Calculated properties

| Formula | System | Functional | Remark | Energy relative to bulk rutile (P42/mnm) and isolated HCl at 0 K [meV per cation] |
|---|---|---|---|---|
| free-standing rutile (P42/mnm) TiO$_2$(110) slab with 4 cation layers | 2×1 slab model with a 38 Å² cross section, 2 HCl added to each of its two faces | r2SCAN on r2SCAN+rVV10 geometries | not checked against measurements; these methods wrongly put other TiO2 phases below rutile | -39.9 |